Simulation summary

rev-vdW-DF2 gives RhPdO2 (space group R-3m) (-3% uniaxial strain along [11-20], other dimensions held) a density of states within about 0.2 eV of the Fermi level of 0.161 states/eV per atom and a mean Fermi velocity of 5.417 10⁵ m/s. hybrid DFT (HSE06) predicts that LiNiScSi (space group No. 216) ((001) in-plane biaxial strain of +1.2%) has a calculated smallest direct gap of 1.313 eV, an energy relative to the unstrained cell of 2.541 meV/atom and a mean in-plane stress, positive in tension of 2.552 GPa. DFT (r2SCAN) gives As2Se6Sn3 (space group No. 147) an elastic constant C44 of 19.93 GPa, a highest zone-centre vibration of the computed cell of 251.6 cm⁻¹, a Poisson's ratio (Hill average) of 0.339, a longitudinal speed of sound in a polycrystal of 2.999 km/s, a transverse speed of sound in a polycrystal of 1.480 km/s and an elastic Debye temperature of 161.8 K. DFT (LDA) gives Pb5SSe4 (space group No. 12) an energy of formation of -0.53 eV per atom. DFT (r2SCAN) gives I2Sr (space group No. 189) (in the unit cell of BaI2) a mean distance to the nearest neighbour of 3.560 Å and a mean distance from the Sr site to its 9 nearest neighbours of 3.674 Å. vdW-DF-cx gives N2RuW (space group No. 156) a density of states within about 0.2 eV of the Fermi level of 0.569 states/eV per atom and a mean Fermi velocity of 3.748 10⁵ m/s. DFT (LDA) gives Pd3Ag (space group Pm-3m) (-2.25% biaxial strain in the (001) plane) a density of states within about 0.2 eV of the Fermi level of 1.055 states/eV per atom. DFT (PBEsol) predicts that CuN2Ti3 (space group No. 194) has a bulk modulus of 194 GPa.